Relaxed structures from a DFT study of the gas-phase oxidative addition Mo(CH2CHCHCH2)2 + HCl → MoH(CH2CHCHCH2)2Cl

They can include metastable forms and fragments. Learned potentials proposed many of the starting structures.

A free molecule (8 C, 1 Cl, 13 H and 1 Mo atoms, singlet), relaxed in ωB97X-D3(BJ):
23
pbc="F F F"
Mo -0.388 -0.03 -0.386
C -1.497 -0.148 1.57
H -0.784 -0.248 2.392
H -2.319 -0.871 1.584
C -1.775 1.129 1.017
H -2.765 1.389 0.639
C -0.673 1.943 0.696
H -0.817 2.88 0.153
C 0.624 1.404 0.997
H 1.486 1.967 0.63
H 0.783 0.944 1.979
C 0.812 -1.609 0.558
H 0.968 -1.672 1.637
H 0.39 -2.522 0.117
C 1.74 -0.833 -0.197
H 2.548 -0.291 0.298
C 1.491 -0.581 -1.56
H 2.097 0.172 -2.07
C 0.326 -1.121 -2.167
H 0.042 -0.764 -3.158
H 0.025 -2.153 -1.956
Cl -2.454 -0.275 -1.533
H 0.14 1.293 -1.242

The reactants' complex (8 C, 1 Cl, 13 H and 1 Mo atoms, triplet), relaxed in ωB97X-D3(BJ):
23
pbc="F F F"
Mo 0.288 0.196 -0.046
C -0.199 -1.846 -0.594
H -0.245 -1.902 -1.694
H -0.959 -2.478 -0.119
C 1.112 -1.891 0.031
H 1.246 -2.442 0.967
C 2.17 -1.064 -0.387
H 3.035 -1.01 0.285
C 2.05 -0.074 -1.406
H 1.478 -0.309 -2.316
H 2.892 0.602 -1.573
C -0.209 2.377 -0.191
H -0.292 3.009 -1.078
H 0.548 2.718 0.531
C -1.387 1.733 0.293
H -2.292 1.781 -0.323
C -1.393 0.783 1.332
H -2.307 0.196 1.469
C -0.175 0.404 2.028
H 0.469 1.206 2.422
H -0.263 -0.439 2.723
Cl -3.365 -0.747 -1.458
H -2.2 -0.802 -0.896
